DFT results

monoclinic As$_{4}$Te$_{5}$ in P2$_{1}$/m by rVV10 → mean distance from the Te site to its 2 nearest neighbours 2.691 Å